Simulation summary

crystal	space group	method	mixing energy relative to Mg2CdSe3 and Mg2HgSe3 in the Cc structure [meV atom⁻¹]
CdHgMg4Se6	P1, triclinic	DFT-r2SCAN	0.095